Calculated properties

## W3Mo2S5Se5 (Cm), atomically thin sheet, 1 monolayer
MACE-MPA-0+D3(BJ) (machine-learned potential) results
formation energy: -0.7 eV per atom

## K2NiPbN6O12 (Fm-3), neutral V_K, 44-atom supercell, referenced to the pure elements
r²SCAN results
formation energy: 3.9 eV

## SrCa2YPt (P4/mmm), neutral Ca vacancy (site 2 of 2), 30-atom cell
PBEsol results
remark: doubtful: it relaxed to a cell whose proportions differ from the given one's by over 8%
density of states within about 0.4 eV of the Fermi level: 0.869 states/eV per atom

## InSiTe3 (P-31m), Rh_Te, with 16.7% rhodium
rVV10 results
calculated gap between filled and empty levels: 0.000 eV

## AgCd2GaSe4 (Pm), Al substituting for Ga, 1 in 4
r²SCAN results
lattice constant a: 6.985 Å
lattice constant b: 4.176 Å
lattice constant c: 7.464 Å
mean distance from the doped site to its 4 nearest neighbours: 2.452 Å
change in volume per atom: -0.071 %

## Ag2CuAlSn (Fmm2)
N12 results
remark: doubtful: it includes the strain energy of another functional's geometry
energy of mixing from Ag2CuSn2 and Ag2CuAl2 in the I4/mmm structure: 60.61 meV/atom

## Rb2CaNiF6 (Fm-3m), neutral Ca_Rb, 30-atom supercell, referenced to the pure elements
HSE06 results
remark: doubtful: it includes the strain energy of another functional's geometry
formation energy: 0.5 eV

## RhAuCuZn(110) (F-43m), 6.4 Å thick layer
r²SCAN results
mean distance to the nearest neighbour: 2.577 Å
distance between the film's outermost nuclei: 4.428 Å
shortest distance between two atoms: 2.531 Å

## MnFe3Ni8 (F222), Pt_Fe (next to 12 Ni), 1 in every 9 substituted
r²SCAN results
substitution energy: 0.0 eV

## chalcopyrite ZnSnAs2 (I-42d), Co substituting for Zn, 1 in 10
r2SCAN+rVV10 results
net spin moment of the cell: 3 μB
largest spin moment on one atom: 2.151 μB

## SrCu2O3 (Cmmm), Ta_Sr, 1 in every 6 substituted
PBEsol results
density of states within about 0.4 eV of the Fermi level: 0.331 states/eV per atom

## CoNiGe2 (Pmn21)
PBEsol results
density of states within about 0.2 eV of the Fermi level: 0.369 states/eV per atom